Relaxed structures from a DFT study of the reaction PH3(g) → PH2* + H* (dissociative adsorption; PH2 goes to the In atom and H to the As atom) at two bonded surface atoms (bare In and bare As) on clean GaAs(110)

They can include metastable forms and reference structures, such as a clean host or a free molecule. Learned potentials proposed many of the starting structures, and made any amorphous part.

A slab (As30Ga29H15InP), relaxed in r2SCAN+rVV10 with the first 24 atoms held:
76
Lattice="11.9806 0 0 0 11.2954 0 0 0 25" pbc="T T F"
H 0 0.529 6.033
H 3.994 0.529 6.033
H 7.987 0.529 6.033
H 1.997 3.73 6
H 5.99 3.73 6
H 9.984 3.73 6
H 0 6.176 6.033
H 3.994 6.176 6.033
H 7.987 6.176 6.033
H 1.997 9.378 6
H 5.99 9.378 6
H 9.984 9.378 6
As 0 1.412 7.282
As 3.994 1.412 7.282
As 7.987 1.412 7.282
Ga 1.997 2.824 7.282
Ga 5.99 2.824 7.282
Ga 9.984 2.824 7.282
As 0 7.06 7.282
As 3.994 7.06 7.282
As 7.987 7.06 7.282
Ga 1.997 8.472 7.282
Ga 5.99 8.472 7.282
Ga 9.984 8.472 7.282
Ga 0.001 5.567 9.238
Ga 3.994 5.575 9.243
Ga 7.987 5.574 9.244
Ga -0.001 11.222 9.239
Ga 3.998 11.222 9.247
Ga 7.983 11.222 9.248
As 1.998 4.159 9.292
As 5.99 4.162 9.287
As 9.982 4.158 9.293
As 1.995 9.814 9.289
As 5.99 9.806 9.296
As 9.985 9.813 9.289
Ga 1.987 8.381 11.247
Ga 9.997 8.381 11.248
As 3.996 1.318 11.28
As 7.984 1.315 11.283
As 11.978 1.309 11.268
Ga 1.993 2.731 11.257
Ga 5.992 2.749 11.259
Ga 9.982 2.733 11.26
As 0.002 6.947 11.265
As 3.989 6.977 11.258
As 7.994 6.978 11.259
Ga 5.992 8.394 11.274
As 5.993 4.246 13.201
As 1.991 9.797 13.249
As 9.991 9.798 13.248
As 2.008 4.158 13.252
As 9.971 4.17 13.251
Ga 0.001 5.571 13.331
Ga 3.98 5.622 13.323
Ga 7.997 5.638 13.333
As 5.988 9.809 13.265
Ga 0.001 11.224 13.327
Ga 3.986 11.22 13.334
Ga 7.995 11.218 13.341
Ga 1.969 2.33 14.819
Ga 10.03 2.343 14.813
Ga 1.99 7.97 14.827
Ga 9.982 7.977 14.831
In 6.002 2.352 14.943
Ga 5.975 8.139 15.03
As 3.86 1.043 15.544
As 0.004 1.135 15.489
As 8.147 1.052 15.545
As 3.981 6.78 15.477
As 7.983 6.806 15.49
As 11.976 6.78 15.486
P 5.849 9.424 17.157
H 6.655 10.553 17.416
H 4.594 9.891 17.591
H 6.202 8.606 18.25

A slab (As30Ga29H15InP), relaxed in r2SCAN+rVV10 with the first 24 atoms held:
76
Lattice="11.9806 0 0 0 11.2954 0 0 0 25" pbc="T T F"
H 0 0.529 6.033
H 3.994 0.529 6.033
H 7.987 0.529 6.033
H 1.997 3.73 6
H 5.99 3.73 6
H 9.984 3.73 6
H 0 6.176 6.033
H 3.994 6.176 6.033
H 7.987 6.176 6.033
H 1.997 9.378 6
H 5.99 9.378 6
H 9.984 9.378 6
As 0 1.412 7.282
As 3.994 1.412 7.282
As 7.987 1.412 7.282
Ga 1.997 2.824 7.282
Ga 5.99 2.824 7.282
Ga 9.984 2.824 7.282
As 0 7.06 7.282
As 3.994 7.06 7.282
As 7.987 7.06 7.282
Ga 1.997 8.472 7.282
Ga 5.99 8.472 7.282
Ga 9.984 8.472 7.282
Ga -0.001 5.564 9.236
Ga 3.998 5.57 9.239
Ga 7.983 5.57 9.24
Ga 0 11.226 9.241
As 1.999 4.159 9.294
As 5.99 4.154 9.291
As 9.981 4.157 9.294
As 1.994 9.813 9.288
As 5.99 9.814 9.291
As 9.986 9.813 9.288
Ga 3.993 11.226 9.251
Ga 7.988 11.227 9.253
Ga 1.982 8.375 11.24
Ga 9.994 8.379 11.244
As 0.002 1.316 11.27
As 3.995 1.316 11.285
As 7.988 1.317 11.288
Ga 1.999 2.737 11.264
Ga 5.992 2.742 11.267
Ga 9.984 2.737 11.266
As 11.978 6.942 11.265
As 3.989 6.977 11.253
As 7.991 6.975 11.255
Ga 5.991 8.398 11.263
As 5.99 4.206 13.215
As 1.991 9.798 13.23
As 9.987 9.81 13.232
As 2.008 4.161 13.271
As 9.974 4.162 13.27
Ga 0.001 5.571 13.335
Ga 3.999 5.604 13.305
Ga 7.983 5.605 13.312
As 5.993 9.844 13.257
Ga 0.001 11.226 13.325
Ga 3.97 11.236 13.351
Ga 8.005 11.25 13.365
Ga 1.974 2.312 14.827
Ga 9.997 2.321 14.833
Ga 1.99 7.988 14.815
Ga 6.002 8.009 14.808
Ga 10.007 7.998 14.81
In 5.973 2.463 15.137
As 11.975 1.131 15.482
As 0.004 6.789 15.492
As 4.005 6.813 15.467
As 8 6.821 15.47
As 3.848 1.015 15.551
As 8.113 1.043 15.567
P 5.743 3.994 17.403
H 6.399 5.224 17.606
H 4.446 4.332 17.833
H 6.184 3.304 18.554
